First-principles data

K3Sc2AlSe6 (C2/m) / r2SCAN+rVV10 / hole effective mass along [100]: 0.51 mₑ / m_h* (∥ b): 0.58 mₑ / out-of-plane hole effective mass (⊥ ab): 4.3 mₑ